First-principles data

r2SCAN+U+rVV10 shifted to the HSE06 gap predicts that CoMnO4 (P2/m) has a zero-frequency electronic refractive index of 2.65, an ε_∞ of 7.01, a refractive index at 589 nm of 2.89, a long-wavelength refractive-index anisotropy of 0.581, a birefringence (λ = 589 nm) of 0.690 and a direct-transition absorption onset at α = 1 × 10⁴ cm⁻¹ of 2.71 eV.
DFT-r2SCAN predicts that CaB₆ (calcium boride) (Pm3̄m) has a minimum B–B interatomic distance of 1.67 Å and a minimum Ca–B interatomic distance of 3.04 Å.
DFT-r2SCAN gives Sr2Au3Al4Ge (P-4m2) a volumetric mass density of 7.42 g/cm^3.
DFT-r2SCAN predicts that Ti2Co2Pt2ZnAl (P-4m2) has a worst-axis resistivity scaling figure of merit ρ_0 × λ of 23.5 ×10⁻¹⁶ Ω m².
DFT-r2SCAN predicts that Sn₃Pd₄YBa₂ (P4̄m2) has a reflectance at 450 nm of 41 %, a reflectance at 550 nm of 46 %, a reflectance at 633 nm of 50 % and a reflectance at 650 nm of 53 %.
r2SCAN+rVV10 predicts that K2AmCl8 (C2/m) has an Am-site μ_spin magnitude (incl. SOC) of 4.87 μB and a net spin moment with SOC of 4.85 μB per formula unit.
DFT-r2SCAN predicts that PdRhLaSbAs (P4/nmm) has a minimum Rh–As interatomic distance of 2.43 Å, a minimum Rh–Sb interatomic distance of 2.62 Å, a minimum Pd–As interatomic distance of 2.63 Å and a minimum La–Pd interatomic distance of 3.26 Å.
DFT-HSE06 gives VCsF₄ (P2/c) a calculated band gap E_g of 3.63 eV.
DFT-r2SCAN predicts that Pd₅ScGe (P4/mmm) has a zz component of the Sc electric-field-gradient tensor in its principal axis system of -0.89 ×10²¹ V/m², an electric field gradient asymmetry η at the scandium nucleus of 0.00, a magnitude of C_Q(Sc) of 4.71 MHz, a highest zero-field quadrupole resonance frequency of the Sc nuclei of 1.01 MHz, a zz component of the Ge electric-field-gradient tensor in its principal axis system of 0.09 ×10²¹ V/m² and an electric field gradient asymmetry η at the germanium nucleus of 0.00.
DFT-HSE06 predicts that UBa₂Na₃Se₆ (C2/m) has a calculated minimum direct band gap of 2.13 eV.
DFT-r2SCAN gives Ga₂Pd₅LaCa (P4/mmm) a n(Ga 4s) per atom summed over filled states of 1.2, an occupied Ga 4s band center relative to the Fermi level of -6.99 eV, a n(Ga 4p) per atom summed over filled states of 2.4 and an occupied Ga 4p band center relative to the Fermi level of -2.87 eV.
r2SCAN+U predicts that PdCoLa₂O₆ (R3̄) has a K_0 of 168 GPa.
DFT-HSE06 gives SnTiF₆ (P2/c) a calculated minimum direct band gap of 4.33 eV, a calculated electronic band gap E_g with SOC included of 4.32 eV and a calculated SOC-corrected minimum direct gap of 4.32 eV.
DFT-r2SCAN predicts that GaPdIrMg (F4̄3m) has a mean atomic volume of 14.4 Å³/atom.
DFT-HSE06 gives Ga₂SrI₄ (C2/m) a calculated band gap E_g of 3.03 eV.
DFT-r2SCAN gives Rh₃MgSr₄O₁₂ (Im3̄m) (remark: metallic, and in good metals electrons carry most of the heat) a ratio of bulk to shear moduli (K/G) of 2.03, a longitudinal wave speed c_L of 6.50 km s⁻¹, a transverse elastic wave velocity v_t of 3.55 km s⁻¹, a mean sound velocity v_m of 3.95 km s⁻¹, a θ_D of 511 K and a minimum lattice thermal conductivity of 1.4 W m⁻¹ K⁻¹.
DFT-r2SCAN predicts that VHfSi (I4/mmm) has a K_0 of 150 GPa.
r2SCAN+rVV10 predicts that C₁₅H₁₇AgN₂O₂S (P1̄) has a pressure derivative of the band gap of -36.1 meV/GPa, a calculated band gap volume deformation potential of 0.42 eV, a calculated dE_g^dir/d ln V of 0.41 eV and a K of 11.7 GPa.
DFT-r2SCAN predicts that Be₁₃La (Fm3̄c) has an average Bader charge of La of 1.34 e and an average Bader charge of Be of -0.10 e.
r2SCAN shifted to the HSE06 gap predicts that Sc₂Cu₂Ba₃O₅S₂ (I4/mmm) has a zero-frequency electronic refractive index of 2.23, an ε_∞ of 4.99, a refractive index at 589 nm of 2.32, a long-wavelength refractive-index anisotropy of 0.036, a birefringence (λ = 589 nm) of 0.050 and a V_d of 18.
DFT-r2SCAN gives AuFeSc₂C (P4/mmm) a n(C 2p) per atom summed over filled states of 3.6 and an occupied C 2p band center relative to the Fermi level of -3.36 eV.
r2SCAN+rVV10 gives NpCs₂O₂S₂ (C2/m) a n(Cs 5p) per atom summed over filled states of 5.9, a normalized first moment of the occupied Cs 5p projected density of states about the VBM of -7.29 eV, a n(Np 6d) per atom summed over filled states of 2.2, a normalized first moment of the occupied Np 6d projected density of states about the VBM of -3.85 eV, a n(Np 5f) per atom summed over filled states of 3.8 and a normalized first moment of the occupied Np 5f projected density of states about the VBM of -1.51 eV.
r2SCAN + SOC gives W₂CuGdO₈ (P1̄) a spin magnetisation of 0.54 T.
DFT-r2SCAN predicts that Zn₂InO₆P (C2/c) has a zz component of the Zn electric-field-gradient tensor in its principal axis system of -7.07 ×10²¹ V/m², an electric field gradient asymmetry η at the zinc nucleus of 0.38, a magnitude of C_Q(Zn) of 20.9 MHz, a highest zero-field quadrupole resonance frequency of the Zn nuclei of 6.09 MHz, a zz component of the In electric-field-gradient tensor in its principal axis system of 21.0 ×10²¹ V/m² and an electric field gradient asymmetry η at the indium nucleus of 0.97.
DFT-r2SCAN gives KAu3In4 (P4/mmm) a n(In 5p) per atom summed over filled states of 2.0 and an occupied In 5p band center relative to the Fermi level of -3.36 eV.
DFT-r2SCAN predicts that Sr5Cu4 (P63/mcm) has a hyperbolic spectral bandwidth Δ(ħω) of 0.00 eV and a mean ε2 over 800–2500 nm (interband only, no Drude term) of 36.
DFT-r2SCAN gives Ca2Ag4Ga5 (Immm) a n(Ag 4d) per atom summed over filled states of 9.8, an occupied Ag 4d band center relative to the Fermi level of -5.45 eV, a n(Ga 4s) per atom summed over filled states of 1.3, an occupied Ga 4s band center relative to the Fermi level of -6.49 eV, a n(Ga 4p) per atom summed over filled states of 2.6 and an occupied Ga 4p band center relative to the Fermi level of -2.99 eV.
DFT-r2SCAN gives recoil-free γ-ray resonance absorption by tin-119 in Sn₄Gd₅ (Pnma) an average isomer shift relative to CaSnO₃ or SnO₂ of 1.85 mm/s.
r2SCAN+U shifted to the HSE06 gap predicts that CaNi(SeO4)2 (R-3) has a direct-transition absorption onset at α = 1 × 10⁴ cm⁻¹ of 5.63 eV, a calculated absorption threshold measured from the band-gap energy of 0.63 eV, a direct-transition absorption onset at α = 10 × 10⁴ cm⁻¹ of 5.98 eV, a 589 nm absorption coefficient due to k-conserving transitions of 0.00 per μm and an ideal PCE at 0.5 μm absorber thickness (direct transitions only) of 0.0 %.
DFT-r2SCAN gives TcLiF₅ (C2/c) an electron effective mass for density of states calculations of 6.7 m_e, an electron effective density of states (Nc) at room temperature of 4.4e+20 per cm³, a spacing of the two lowest conduction bands in the spin channel of the CBM of 0.31 eV, an effective mass of a hole (m*_h) of 16 m_e, a hole density-of-states effective mass of 20 m_e and a N_V (300 K) of 2.3e+21 per cm³.
r2SCAN+rVV10 gives NiCoTe2 (P-4m2) a largest sphere-integrated spin magnetisation of 1.64 μB.
r2SCAN+rVV10 predicts that TaZrTe₄ (C2/m) has an Im ε_inter at ħω = 3 eV of 5.7 and an Im ε_inter at ħω = 5 eV of 11.